Within r²SCAN+rVV10, a Pd atom occupying a Zn lattice site in cubic ZnTe is found to have a QTAIM charge of the Pd atom with the defect in the -1 charge state of -0.17 e and a QTAIM charge of the Pd atom with the defect in the -2 charge state of -0.35 e.